* TmMoO4Cl (31-1) surface (C2/m): r2SCAN surface energy 0.5 J/m²
* CuHgInTe3 (100) surface (C2221): r2SCAN surface energy 0.2 J/m²